{"formula": "chalcopyrite BeGeN₂", "case": "CB electrons", "xc": "r2SCAN + SOC", "Seebeck coefficient at 600 K (doping 1e+18 per cm³) [μV/K]": -552, "Seebeck coefficient at 600 K (doping 1e+19 per cm³) [μV/K]": -356, "Seebeck coefficient at 600 K (doping 1e+20 per cm³) [μV/K]": -174, "Seebeck coefficient at 600 K (doping 1e+21 per cm³) [μV/K]": -57}
{"formula": "NiPd₃S₄", "sg": "P4₂/m", "case": "CB electrons", "xc": "r2SCAN + SOC", "remark": "The undoped crystal's own electrons and holes change the coefficient by 10 μV/K or more up to 10¹⁸ per cm³ at 300 K, up to 10¹⁹ at 600 K and up to 10²⁰ at 900 K, and the second set's often at heavier doping and lower temperature too. Those values hang on the gap, and on giving electrons and holes the same relaxation time. r2SCAN usually makes a gap too narrow. HSE06 gives these bands a gap of 1.06 eV", "Seebeck coefficient at 600 K (doping 1e+18 per cm³) [μV/K]": -216, "Seebeck coefficient at 600 K (doping 1e+19 per cm³) [μV/K]": -235, "Seebeck coefficient at 600 K (doping 1e+20 per cm³) [μV/K]": -151, "Seebeck coefficient at 600 K (doping 1e+21 per cm³) [μV/K]": -74}
{"formula": "BaTi(AsO₄)₂", "sg": "C2/m", "case": "CB electrons", "xc": "HSE06 + SOC", "Seebeck coefficient at 600 K (doping 1e+18 per cm³) [μV/K]": -658, "Seebeck coefficient at 600 K (doping 1e+19 per cm³) [μV/K]": -460, "Seebeck coefficient at 600 K (doping 1e+20 per cm³) [μV/K]": -263, "Seebeck coefficient at 600 K (doping 1e+21 per cm³) [μV/K]": -83}
{"formula": "Ba₄Zr₃TiO₁₂", "sg": "P4/mmm", "case": "holes in the valence band", "xc": "r2SCAN + SOC", "Seebeck coefficient at 600 K (doping 1e+18 per cm³) [μV/K]": 809, "Seebeck coefficient at 600 K (doping 1e+19 per cm³) [μV/K]": 610, "Seebeck coefficient at 600 K (doping 1e+20 per cm³) [μV/K]": 412, "Seebeck coefficient at 600 K (doping 1e+21 per cm³) [μV/K]": 216}
{"formula": "BiInTe₂", "sg": "R3m", "case": "holes in the valence band", "xc": "r2SCAN + SOC", "remark": "The undoped crystal's own electrons and holes change the coefficient by 10 μV/K or more up to 10²⁰ per cm³ at 300 K, up to 10²⁰ at 600 K and up to 10²⁰ at 900 K, and the second set's often at heavier doping and lower temperature too. Those values hang on the overlap, and on giving electrons and holes the same relaxation time. r2SCAN can close a real gap. HSE06 gives these bands no gap", "Seebeck coefficient at 600 K (doping 1e+18 per cm³) [μV/K]": 18, "Seebeck coefficient at 600 K (doping 1e+19 per cm³) [μV/K]": 26, "Seebeck coefficient at 600 K (doping 1e+20 per cm³) [μV/K]": 82, "Seebeck coefficient at 600 K (doping 1e+21 per cm³) [μV/K]": 67}
{"formula": "CaCl2", "sg": "P42/mnm", "case": "holes", "xc": "HSE06 + SOC", "Seebeck coefficient at 600 K (doping 1e+18 per cm³) [μV/K]": 688, "Seebeck coefficient at 600 K (doping 1e+19 per cm³) [μV/K]": 491, "Seebeck coefficient at 600 K (doping 1e+20 per cm³) [μV/K]": 297, "Seebeck coefficient at 600 K (doping 1e+21 per cm³) [μV/K]": 138}
{"formula": "BaCaSi", "sg": "Pnma", "case": "CB electrons", "xc": "HSE06 + SOC", "Seebeck coefficient at 600 K (doping 1e+18 per cm³) [μV/K]": -458, "Seebeck coefficient at 600 K (doping 1e+19 per cm³) [μV/K]": -270, "Seebeck coefficient at 600 K (doping 1e+20 per cm³) [μV/K]": -115, "Seebeck coefficient at 600 K (doping 1e+21 per cm³) [μV/K]": -57}
{"formula": "La2AuAs2O", "sg": "C2/m", "case": "holes", "xc": "HSE06 + SOC", "Seebeck coefficient at 600 K (doping 1e+18 per cm³) [μV/K]": 15, "Seebeck coefficient at 600 K (doping 1e+19 per cm³) [μV/K]": 243, "Seebeck coefficient at 600 K (doping 1e+20 per cm³) [μV/K]": 133}